First-principles data

BaPd2Ga in R-3m by r²SCAN => volume 23.7 Å³ per atom
MoH3F3 in R3m, at 8 GPa by evGW0@r2SCAN => theoretical smallest direct gap 5.866 eV
MoPt3Cu2 in P4/mmm, -0.5% biaxial strain in the (001) plane by EAM (force field) => energy relative to the unstrained cell 0.266 meV/atom, mean in-plane stress, positive in tension -0.616 GPa
FeCo2Rh in I-4m2 by r²SCAN => net moment 1.91 μB per atom